Computed values

MnVCS in P3m1
functional: DFT-PBE
calculated band gap: 0.00 eV

RuGa3 in P42/mnm
functional: DFT-PBEsol
calculated band gap: 0.32 eV

ordered KBr<sub>0.5</sub>I<sub>0.5</sub> in P4/mmm
functional: HSE06@PBE
calculated band gap: 3.99 eV

Ba3ZrTi2O9 in Amm2
functional: DFT-r2SCAN
calculated band gap: 2.56 eV